Formula & Symmetry & Functional & per-atom electron population of the occupied K(3p) states & Barycentre of the filled part of the K 3p band referenced to the valence band edge E_v [eV] & per-atom electron population of the occupied Pb(6s) states & Barycentre of the filled part of the Pb 6s band referenced to the valence band edge E_v [eV] & per-atom electron population of the occupied Pb(6p) states & per-atom electron population of the occupied Ce(5d) states \\
\hline
CePb₂KBr₈ & P2/m, monoclinic & r2SCAN+U & 6.0 & -12.70 & 2.0 & -7.10 & 1.3 & 1.6 \\